First-principles data

CaCu2O4 (No. 88), point defect Li(Ca), μi fixed by the host's decomposition phases by r2SCAN with HSE06 band edges → defect formation energy at the valence band maximum (q = +1) 2.34 eV, defect formation energy at the valence band maximum (q = -1) 3.75 eV
titanium pyroarsenate (No. 15), point defect F(O), 8f position, fractional coordinates 0.11, 0.18, 0.13, synthesis conditions most favouring the defect by r2SCAN with HSE06 band edges → defect formation energy at the valence band maximum (q = +1) -2.05 eV, defect formation energy at the valence band maximum (q = -1) 4.57 eV